DFT results

[LAK on r2SCAN geometries] amorphous InGaZnO4 of low density (5.53 g/cm³), O atom (bonded to 2 In and 2 Zn; 3.74 Å from the defect) at interstitial H (charge +1; as a hydroxyl; nearest metals Zn at 2.4 Å, Ga at 2.6 Å, Ga at 2.6 Å, In at 3.1 Å and Zn at 3.2 Å) (remark: such values missed their lab check; a learned potential made the glass; the sign means little, as η is near 1): quadrupole coupling C_Q of ¹⁷O = 1.36 MHz